Calculated properties

Compound & Space group & Theory & Plasma frequency [eV] & Rms Fermi velocity [×10⁵ m/s] & Resistivity times mean free path [×10⁻¹⁶ Ω m²] & Lowest plasma frequency [eV] & Highest plasma frequency [eV] & Resistivity times mean free path along best axis [×10⁻¹⁶ Ω m²] \\
\hline
ordered Zr0.5Ti0.5Sb0.5As0.5 & P63mc & r2SCAN meta-GGA & 2.23 & 3.38 & 36.3 & 1.98 & 2.34 & 32.8 \\